First-principles data

TASK predicts that HfFe2Ge [Fm-3m] (remark: doubtful) has an effective mass of electrons of 1.19 m0. PBEsol gives Vac_Ta× (site 2 of 3) in cubic ordered Ta0.4375Nb0.5625 [Pm-3m] (periodic cell with 32 atoms) an average DOS within approximately ±0.4 eV of the Fermi level of 1.208 states/eV per atom. PBEsol+D3(BJ) predicts that InGa3AsPSb2 [I212121] (remark: doubtful: it includes the strain energy of another functional's geometry) has a mixing enthalpy with respect to P-4m2 InGa3P2Sb2 and P-4m2 InGa3As2Sb2 of -0.114 meV/atom. BEEF-vdW gives the (010) surface of BaAu2VSe4 [I222] (7.8 Å film) (remark: doubtful: the gap is so narrow that the bands may be crossed or inverted) a computed VBM–CBM gap of 0.12 eV.